Calculated properties

## potassium tetraperoxotantalate(V) (I-42m)
r2SCAN results
density: 3.93 g/cm3
formation energy ΔE_cp relative to the most competing phases: 122 meV atom⁻¹
E_coh: 4.34 eV atom⁻¹

## half-Heusler HfPtSn, no spin
r2SCAN results
density: 12.80 g/cm3
E_coh: 6.19 eV atom⁻¹

## EuGa2 (P6/mmm)
PBE results
density: 6.73 g/cm3
formation energy ΔE_cp relative to the most competing phases: 23 meV atom⁻¹
E_coh: 2.95 eV atom⁻¹
total DOS at the Fermi energy: 1.14 per eV per atom

## terbium borate (R-3c)
r2SCAN results
density: 6.01 g/cm3
formation energy ΔE_cp relative to the most competing phases: 36 meV atom⁻¹

## Rb2Sr3O4 (P-3m1)
r2SCAN+U results
density: 4.19 g/cm3
formation energy ΔE_cp relative to the most competing phases: 51 meV atom⁻¹

## Ba3UO6 (R-3)
PBE results
density: 6.04 g/cm3
formation energy ΔE_cp relative to the most competing phases: -128 meV atom⁻¹
E_coh: 6.12 eV atom⁻¹

## Cs2NbVBr6 (P-3m1)
r2SCAN+U+rVV10 results
density: 4.59 g/cm3

## Fe3O5 (C2/c)
r2SCAN+U results
density: 4.98 g/cm3